TaMnB2 in Amm2, +0.75% biaxial strain in the (010) plane
functional: DFT (r2SCAN)
total magnetic moment per atom: 0.6 μB/atom

Li2OsFeN6 in R-3, no. 148
functional: DFT-PBE
total magnetic moment per atom: 0.0 μB/atom

L12 VPt3
functional: DFT (LDA)
total magnetic moment per atom: 0.3 μB/atom
experiment: saturation moment per atom 0.0253 μB (Cu3Au type, atomically ordered)

Ni3SeO6 in R3, no. 146
functional: DFT (r2SCAN)
remark: not the ground state
total magnetic moment per atom: 0.6 μB/atom